formula	symmetry	case	method	remark	lowest q = 0 optical phonon frequency ν_opt (minus sign if imaginary) [cm^-1]
C₆H₂F₄O₂	P2₁/c	+2% isotropic strain within the (010) plane	PET-MAD-S 1.6+D3(BJ) (machine-learned potential)	-	40.48
Rb2CaMgSb2	P-4m2	-	optB88-vdW	-	55.69
InAg₂Au₂	C2/c	-	PET-OMat-S (machine-learned potential)	-	43.76
AlFe₂Ti	P4/mmm	-	r2SCAN	-	202.1
Au₂NpGe₂	I4/mmm	-	MACE-MPA-0 (machine-learned potential)	not the ground state	39.11
AlCuCoTi	F4̄3m	-	HSE06	-	100.8
Ga₂P₂Se₃Te₃	P2/m	-	rVV10	-	-159.7
PdCoFeV	Pmmm	-	PET-OMat-S (machine-learned potential)	-	118.1
In₆ScMg	P4/mmm	-	PBEsol	-	55.16
Mg6S2SeTe3	P3m1	-	PET-OMat-S (machine-learned potential)	-	23.06
Pd₄TiHf₂P₄	Pm	-	PET-OMAD-S (machine-learned potential)	-	81.89
MoHfSi₂C₄	P3m1	-	PBEsol	-	49.91